Computed values

formula  symmetry  method  result  measured
Al8Fe5  R-3m  r2SCAN  mean atomic volume 13 Å³/atom  -
Ti2GeO6  C2/m  r²SCAN+U  calculated smallest direct band-gap energy Eg,dir 3.48 eV  -
Ga4O9Sc2  C2/m  HSE06  formation energy ΔEcp relative to the most competing phases 9 meV atom⁻¹  -
BCZr4(110) surface  Imma  r2SCAN  E_vac − EF 3.6 eV  -
Li2NbO4Ta  Pmma  r²SCAN+rVV10  mean atomic volume 9 Å³/atom  -
As8CsIn9Te2  I-4m2  r2SCAN  mean atomic volume 31 Å³/atom  -
Al28MgO42  P3  HSE06  calculated smallest direct band-gap energy Eg,dir 4.44 eV  -
Pt6CuGe  Fm-3m  r2SCAN  net magnetization 0.0 μB/atom  -
YScS3  Cmcm  r2SCAN  density 3.69 g/cm3; formation energy ΔEcp relative to the most competing phases 10 meV atom⁻¹; cohesive energy per atom 5.69 eV per atom  YScS3 (orthorhombic, Pna21): density 3.63 g/cm³ (single crystal, X-ray density)
Au3Cu2K(11-20) surface  P6/mmm  r²SCAN+rVV10  E_vac − EF 4.1 eV  -
Al2BCa2Ru2Sr  P4/mmm  r2SCAN  density 3.78 g/cm3; cohesive energy per atom 4.40 eV per atom; density of states at the Fermi energy 0.618 per eV per atom  -
AuBi9Nb4O36W4  Pm  r2SCAN  density 8.40 g/cm3; formation energy ΔEcp relative to the most competing phases 62 meV atom⁻¹; cohesive energy per atom 5.40 eV per atom  -
Hf7N16Sc8W  R-3m  r2SCAN  G 181 GPa; Young's modulus 437 GPa  -
LiZnTaO4  Imma  r2SCAN  mean atomic volume 11 Å³/atom  -
CaMg14PbTe16  P-4m2  r2SCAN  mean atomic volume 35 Å³/atom  -
SmNiSn  Pnma  r2SCAN  heat of formation -0.7 eV per atom  -
Al4Be2O11Sc2  C2/c  r2SCAN  heat of formation -3.3 eV per atom  -
BeCdMg3Te5  P21  r²SCAN+rVV10  mean atomic volume 31 Å³/atom  -
Ac6I6O5  Pmm2  r²SCAN+rVV10  net magnetization 0.0 μB/atom  -
PbO2  Fm-3m  r2SCAN  heat of formation -0.8 eV per atom  PbO2 (tetragonal, P42/mnm): formation enthalpy -277 kJ/mol, or -0.957 eV/atom
ZnInGaO4  P2/m  r2SCAN  G 63 GPa; Young's modulus 168 GPa  -
Pd3Te2  R32  PBEsol  mean atomic volume 21 Å³/atom  -
Hf15MoC16  P63/mmc  r2SCAN  heat of formation -1.0 eV per atom  -
Ge31NbTe8Se24  R3m  r²SCAN+rVV10  density 5.61 g/cm3; formation energy ΔEcp relative to the most competing phases 98 meV atom⁻¹; cohesive energy per atom 3.53 eV per atom; density of states at the Fermi energy 0.00 per eV per atom  -